First-principles data

r²SCAN+rVV10 run on α-cristobalite SiO2(101) with 4.9 Q³ silanols/nm², O atom (in a molecule with no bond to the surface; bonded to H and C; accepting an H bond from O, donating an H bond to O) of intact adsorbed 2,2,6,6-tetramethyl-3,5-heptanedione (enol), adsorbed at an areal density of 0.61/nm² finished: d_O-H = 1.03 Å, d_O-C = 1.33 Å, H···acceptor distance of the hydrogen bond accepted from O = 1.84 Å, H···O distance of the donated hydrogen bond = 1.50 Å, vertical position with respect to the top non-H surface atom prior to adsorption = 1.7 Å